Simulation summary

LAK with a full core hole on r2SCAN geometries predicts that an O atom (of a hydroxyl; neighbours In at 2.10 Å (which has 6 O), In at 2.14 Å (5 O); H at 0.995 Å; 1.0 Å from the defect) at interstitial H (charge +1; as a hydroxyl; nearest metals Zn at 2.6 Å, In at 2.6 Å, Ga at 2.6 Å, In at 2.7 Å and Zn at 2.8 Å) in amorphous InGaZnO4 (1 eV broadening, energy scale calibrated to ZnO's measured peak) (remark: not checked against measurements; a learned potential made the glass; includes a lasting rearrangement of the glass) has a X-ray absorption cross-section σ at O K-edge peak 1 of 3 of 0.75 Mb, a σ_abs at O K-edge peak 2 of 3 of 1.39 Mb and a maximum cross-section of the 3rd of 3 peaks in the O K-edge absorption spectrum of 0.41 Mb. r2SCAN with half a core hole predicts that an O atom (neighbours Ga at 1.95 Å (which has 4 O), Zn at 2.05 Å (4 O), Ga at 2.14 Å (3 O), Ga at 2.19 Å (5 O); 2.92 Å from the defect) at an O vacancy (charge 0; the missing O was bonded to 2 Ga and 1 Zn; nearest metals Ga at 1.5 Å, Ga at 1.8 Å, Ga at 3.2 Å, Zn at 3.3 Å and Zn at 3.4 Å) in amorphous phase of In-Ga-Zn-O with 1:1:2 cation stoichiometry (1 eV smearing, energy calibration from the experimental ZnO peak position) (remark: not checked against measurements; a learned potential made the glass; includes a lasting rearrangement of the glass) has a X-ray absorption cross-section σ at O K-edge peak 1 of 4 of 1.63 Mb, a σ_abs at O K-edge peak 2 of 4 of 0.87 Mb, a maximum cross-section of the 3rd of 4 peaks in the O K-edge absorption spectrum of 0.58 Mb and an O K-edge absorption cross section at the 4th of 4 peaks of 0.48 Mb. r2SCAN with half a core hole gives an O atom (neighbours Zn at 1.92 Å (which has 4 O), Zn at 1.99 Å (4 O), Zn at 2.07 Å (5 O), In at 2.14 Å (5 O)) in amorphous In-Ga-Zn oxide (In:Ga:Zn = 1:3:6) (defect-free, quenched sample 7, 1 eV broadening, energy scale calibrated to ZnO's measured peak) (remark: not checked against measurements; a learned potential made the glass) a X-ray absorption cross-section σ at O K-edge peak 1 of 3 of 0.87 Mb, a σ_abs at O K-edge peak 2 of 3 of 1.04 Mb and a maximum cross-section of the 3rd of 3 peaks in the O K-edge absorption spectrum of 0.73 Mb. r2SCAN with half a core hole gives an O atom (neighbours Ga at 1.84 Å (which has 4 O), Ga at 1.86 Å (4 O), Zn at 1.91 Å (4 O)) in amorphous Ga-Zn oxide (Ga:Zn = 2:1) (defect-free, quenched sample 1, 1 eV broadening, energy scale calibrated to ZnO's measured peak) (remark: not checked against measurements; a learned potential made the glass) a maximum cross section σ_max of the sole O K-edge absorption peak of 1.59 Mb. LAK with a full core hole on r2SCAN geometries predicts that the mean spectrum of 64 random O atoms in a-InGaO (In:Ga = 1:2) (no defects present, broadening width 1 eV, energy scale anchored to the peak measured in ZnO) (remark: not checked against measurements; a learned potential made the glass) has a maximum cross section σ_max of the sole O K-edge absorption peak of 0.97 Mb. LAK with a full core hole on r2SCAN geometries gives an O atom (of a hydroxyl; neighbours In at 2.22 Å (which has 5 O), In at 2.26 Å (5 O), In at 2.27 Å (6 O); H at 1.002 Å; 1.0 Å from the defect) at interstitial H (charge +1; as a hydroxyl; nearest metals In at 2.5 Å, In at 2.6 Å, In at 2.7 Å, In at 2.8 Å and Zn at 2.9 Å) in amorphous In-Zn oxide (In:Zn = 5:1) (1 eV broadening, energy scale calibrated to ZnO's measured peak) (remark: not checked against measurements; a learned potential made the glass) a X-ray absorption cross-section σ at O K-edge peak 1 of 4 of 0.68 Mb, a σ_abs at O K-edge peak 2 of 4 of 1.17 Mb, a maximum cross-section of the 3rd of 4 peaks in the O K-edge absorption spectrum of 0.77 Mb and an O K-edge absorption cross section at the 4th of 4 peaks of 0.34 Mb. r2SCAN with half a core hole gives an O atom (neighbours Zn at 1.89 Å (which has 4 O), Zn at 1.93 Å (4 O), Zn at 2.09 Å (4 O), In at 2.11 Å (5 O)) in a-InZnO (In:Zn = 1:3) (pristine, quenched model 6, 1 eV broadening, energies calibrated against the measured ZnO peak) (remark: not checked against measurements; a learned potential made the glass) a X-ray absorption cross-section σ at O K-edge peak 1 of 4 of 0.91 Mb, a σ_abs at O K-edge peak 2 of 4 of 1.02 Mb, a maximum cross-section of the 3rd of 4 peaks in the O K-edge absorption spectrum of 0.68 Mb and an O K-edge absorption cross section at the 4th of 4 peaks of 0.50 Mb. r2SCAN with half a core hole predicts that an O atom (neighbours Ga at 1.83 Å (which has 4 O), Ga at 1.83 Å (4 O), Zn at 1.99 Å (4 O)) in a-GaZnO (Ga:Zn = 1:1) (pristine, quenched model 4, 1 eV broadening, energies calibrated against the measured ZnO peak) (remark: not checked against measurements; a learned potential made the glass) has a X-ray absorption cross-section σ at O K-edge peak 1 of 2 of 1.13 Mb and a σ_abs at O K-edge peak 2 of 2 of 1.04 Mb. LAK with a full core hole on r2SCAN geometries predicts that an O atom (neighbours Ga at 1.90 Å (which has 4 O), In at 2.28 Å (5 O), In at 2.34 Å (6 O), In at 2.35 Å (5 O); 2.48 Å from the defect) at an O vacancy (charge 0; the missing O was bonded to 4 In; nearest metals In at 1.7 Å, In at 2.1 Å, In at 2.1 Å, In at 2.3 Å and Ga at 3.3 Å) in amorphous In-Ga-Zn oxide (In:Ga:Zn = 3:2:1) (1 eV broadening, energy scale calibrated to ZnO's measured peak) (remark: not checked against measurements; a learned potential made the glass) has a X-ray absorption cross-section σ at O K-edge peak 1 of 2 of 0.87 Mb and a σ_abs at O K-edge peak 2 of 2 of 1.05 Mb. LAK with a full core hole on r2SCAN geometries predicts that an O atom (neighbours Ga at 1.86 Å (which has 5 O), In at 2.15 Å (6 O), In at 2.15 Å (6 O), In at 2.27 Å (6 O)) in a-InGaO (In:Ga = 3:1) (pristine, quenched model 6, 1 eV broadening, energies calibrated against the measured ZnO peak) (remark: not checked against measurements; a learned potential made the glass) has a X-ray absorption cross-section σ at O K-edge peak 1 of 3 of 1.13 Mb, a σ_abs at O K-edge peak 2 of 3 of 0.76 Mb and a maximum cross-section of the 3rd of 3 peaks in the O K-edge absorption spectrum of 0.66 Mb. r2SCAN with a full core hole predicts that an O atom (neighbours Ga at 1.85 Å (which has 4 O), Zn at 2.02 Å (4 O), Zn at 2.07 Å (4 O), Zn at 2.15 Å (5 O)) in amorphous Ga-Zn oxide (Ga:Zn = 1:2) (defect-free, quenched sample 3, 1 eV broadening, energy scale calibrated to ZnO's measured peak) (remark: not checked against measurements; a learned potential made the glass) has a X-ray absorption cross-section σ at O K-edge peak 1 of 3 of 1.33 Mb, a σ_abs at O K-edge peak 2 of 3 of 0.47 Mb and a maximum cross-section of the 3rd of 3 peaks in the O K-edge absorption spectrum of 0.42 Mb. r2SCAN with a full core hole predicts that an O atom (neighbours Ga at 1.79 Å (which has 4 O), Ga at 1.96 Å (5 O), Zn at 1.97 Å (4 O)) in a-GaZnO (Ga:Zn = 5:1) (pristine, quenched model 8, 1 eV broadening, energies calibrated against the measured ZnO peak) (remark: not checked against measurements; a learned potential made the glass) has a X-ray absorption cross-section σ at O K-edge peak 1 of 2 of 1.14 Mb and a σ_abs at O K-edge peak 2 of 2 of 0.76 Mb. LAK with a full core hole on r2SCAN geometries predicts that an O atom (neighbours Zn at 1.94 Å (which has 4 O), Zn at 1.97 Å (4 O), Zn at 2.00 Å (4 O), In at 2.19 Å (4 O); 3.15 Å from the defect) at an O vacancy (charge 0; the missing O was bonded to 1 In and 3 Zn; nearest metals Zn at 1.6 Å, In at 1.6 Å, Zn at 2.2 Å, Zn at 2.8 Å and In at 3.3 Å) in a-InZnO (In:Zn = 1:2) (1 eV smearing, energy calibration from the experimental ZnO peak position) (remark: not checked against measurements; a learned potential made the glass; it may ionize in a larger cell) has a X-ray absorption cross-section σ at O K-edge peak 1 of 3 of 0.98 Mb, a σ_abs at O K-edge peak 2 of 3 of 0.77 Mb and a maximum cross-section of the 3rd of 3 peaks in the O K-edge absorption spectrum of 0.78 Mb. r2SCAN with a full core hole gives an O atom (neighbours Ga at 1.84 Å (which has 4 O), In at 2.10 Å (6 O), In at 2.17 Å (5 O)) in a-InGaO (In:Ga = 1:5) (pristine, quenched model 5, 1 eV broadening, energies calibrated against the measured ZnO peak) (remark: not checked against measurements; a learned potential made the glass) a X-ray absorption cross-section σ at O K-edge peak 1 of 4 of 0.89 Mb, a σ_abs at O K-edge peak 2 of 4 of 0.87 Mb, a maximum cross-section of the 3rd of 4 peaks in the O K-edge absorption spectrum of 0.94 Mb and an O K-edge absorption cross section at the 4th of 4 peaks of 0.41 Mb. LAK with a full core hole on r2SCAN geometries predicts that an O atom (neighbours Ga at 1.85 Å (which has 4 O), Zn at 1.99 Å (4 O), In at 2.07 Å (4 O); 2.1 Å from the defect) at an O vacancy (charge +2; the missing O was bonded to 2 In and 1 Zn; nearest metals In at 2.5 Å, In at 2.5 Å, Zn at 2.6 Å, Ga at 2.7 Å and Ga at 3.4 Å) in amorphous In-Ga-Zn oxide (In:Ga:Zn = 2:1:1) (1 eV broadening, energy scale calibrated to ZnO's measured peak) (remark: not checked against measurements; a learned potential made the glass) has a X-ray absorption cross-section σ at O K-edge peak 1 of 3 of 1.16 Mb, a σ_abs at O K-edge peak 2 of 3 of 0.50 Mb and a maximum cross-section of the 3rd of 3 peaks in the O K-edge absorption spectrum of 0.51 Mb. r2SCAN with a full core hole predicts that an O atom (neighbours Ga at 1.85 Å (which has 4 O), Zn at 1.87 Å (4 O), In at 2.21 Å (5 O)) in amorphous phase of In-Ga-Zn-O with 2:1:3 cation stoichiometry (pristine, quenched model 1, 1 eV broadening, energies calibrated against the measured ZnO peak) (remark: not checked against measurements; a learned potential made the glass) has a X-ray absorption cross-section σ at O K-edge peak 1 of 2 of 0.78 Mb and a σ_abs at O K-edge peak 2 of 2 of 0.90 Mb. LAK with a full core hole on r2SCAN geometries predicts that an O atom (neighbours Zn at 1.93 Å (which has 4 O), Zn at 2.11 Å (4 O), In at 2.18 Å (5 O), In at 2.33 Å (5 O); 2.49 Å from the defect) at an O vacancy (charge +2; the missing O was bonded to 1 In and 3 Zn; nearest metals Zn at 2.2 Å, In at 2.3 Å, Zn at 2.5 Å, Zn at 2.5 Å and Zn at 3.4 Å) in amorphous phase of In-Ga-Zn-O with 3:1:2 cation stoichiometry (1 eV smearing, energy calibration from the experimental ZnO peak position) (remark: not checked against measurements; a learned potential made the glass) has a X-ray absorption cross-section σ at O K-edge peak 1 of 5 of 0.83 Mb, a σ_abs at O K-edge peak 2 of 5 of 0.88 Mb, a maximum cross-section of the 3rd of 5 peaks in the O K-edge absorption spectrum of 0.82 Mb, an O K-edge absorption cross section at the 4th of 5 peaks of 0.51 Mb and an O K-edge absorption cross section at the 5th of 5 peaks of 0.47 Mb.